Calculations on Zr_Si–Cu_i in α-quartz silicon dioxide (space group P3_221) (charge 0, spin 1/2, about C1 symmetry, nucleus: Cu with 3 O at 2.13 to 2.44 Å and 1 Zr at 2.61 Å, part of the defect and with the most spin) with HSE06 hybrid DFT (remark: transition-metal guests' couplings missed their lab check; this charge is never the stable one; much of the isotropic part may be the PAW potential's error; the orbital term is left out, and may be large) yield a copper-63 hyperfine interaction along the principal axis of weakest coupling of 4016 MHz, a ⁶³Cu principal hyperfine coupling constant (intermediate in magnitude) of 4022 MHz, a largest-magnitude principal ⁶³Cu HFCC of 4102 MHz and a ⁶³Cu Fermi contact term due to core polarisation of 26.4 MHz.